r2SCAN+U run on YWO4 (Cmmm) finished: electron band mass = 1.30 m_0
r2SCAN+rVV10 run on monoclinic NaGeSe₂ (P2/m) finished: electron band mass = 0.22 m_0
r2SCAN+rVV10 run on monoclinic Tl₂CdNpCl₈ (P2/m) finished: electron band mass = 13.00 m_0
r2SCAN+rVV10 run on orthorhombic C₇H₇BrSe (Pna2₁) finished: electron band mass = 3.70 m_0
r2SCAN+rVV10 run on triclinic C₁₀H₈Cl₂CoN₂ (P-1) finished: electron band mass = 17.00 m_0
r²SCAN run on Ba2Y2Zn8O13 (Cm) finished: electron band mass = 0.44 m_0
r2SCAN+rVV10 run on rhombohedral Rb₂K₂HgBi₂ (R-3m) finished: electron band mass = 0.22 m_0
r2SCAN+U run on orthorhombic Mg₃NiO₄ (Cmmm) finished: electron band mass = 4.20 m_0
r2SCAN+rVV10 run on Rb2ErTmSe4 (P2/m) finished: electron band mass = 0.50 m_0
r2SCAN+rVV10 run on monoclinic Li₂AgYBr₆ (C2) finished: electron band mass = 2.90 m_0
r²SCAN run on orthorhombic Na₂(IO₃)(OH) (Pmn2₁) finished: electron band mass = 1.50 m_0
r2SCAN+rVV10 run on tetragonal KLi₂AgBr₄ (I-42m) finished: electron band mass = 0.42 m_0
r2SCAN+rVV10 run on Ra2Ca2Bi2S (I4/mmm) finished: electron band mass = 0.27 m_0
r2SCAN+rVV10 run on trigonal Nb₃SeIBr₃Cl₃ (P3m1) finished: electron band mass = 3.60 m_0
r2SCAN+U run on monoclinic BaAg₂NiF₆ (P2₁/c) finished: electron band mass = 0.51 m_0
r²SCAN run on orthorhombic AmClF₂ (Cmcm) finished: electron band mass = 26.00 m_0